reaction Ni(C2H5)Cl* + H* → NiCl* + C2H6* on Al-terminated NiAl(100) by harmonic transition-state theory on optB88-vdW//rev-vdW-DF2 (remark: the same calculation in rev-vdW-DF2 missed its lab check on barriers) => log10 of the forward rate constant in s⁻¹ (200 °C, per site at unit coverages) 1.7, log10 of the forward rate constant in s⁻¹ (300 °C, per site at unit coverages) 3.7, log10 of the forward rate constant in s⁻¹ (400 °C, per site at unit coverages) 5.2, log10 of the backward rate constant in s⁻¹ (300 °C, per site at unit coverages) 6.4
reaction Ru(cyclo[C(CH(CH3)2)CHCHC(CH2)CHCH])* → Ru* + cyclo[C(CH(CH3)2)CHCHC(CH2)CHCH]* on Ru(0001) by harmonic transition-state theory on optB88-vdW//rev-vdW-DF2 (remark: the same calculation in rev-vdW-DF2 missed its lab check on barriers; an adsorbate's ring lies on the surface, and has nearly left its metal) => log10 of the forward rate constant in s⁻¹ (200 °C) 9.4, log10 of the forward rate constant in s⁻¹ (300 °C) 10.0, log10 of the forward rate constant in s⁻¹ (400 °C) 10.4
reaction AlH2(hfac)* → AlH(hfac)* + H* on Al/Cu-terminated η2-CuAl(001) (axes b < c < a), hfac: hexafluoroacetylacetonate by harmonic transition-state theory on RPBE//rev-vdW-DF2 => log10 of the forward rate constant in s⁻¹ (200 °C) 7.6, log10 of the forward rate constant in s⁻¹ (300 °C) 8.6, log10 of the forward rate constant in s⁻¹ (400 °C) 9.3, log10 of the backward rate constant in s⁻¹ (300 °C, per site at unit coverages) 8.9, log10 of the reaction probability per collision from the gas (300 °C) 0.0
the reaction Ta(CH3O)5(NH2)* + H* → Ta(CH3O)4(NH2)* + CH3OH* on N-terminated ε-TaN(10-11) by harmonic transition-state theory on RPBE//rev-vdW-DF2 => log10 of the forward rate constant in s⁻¹ (200 °C, per site at unit coverages) -0.1, log10 of the forward rate constant in s⁻¹ (300 °C, per site at unit coverages) 2.6, log10 of the forward rate constant in s⁻¹ (400 °C, per site at unit coverages) 4.5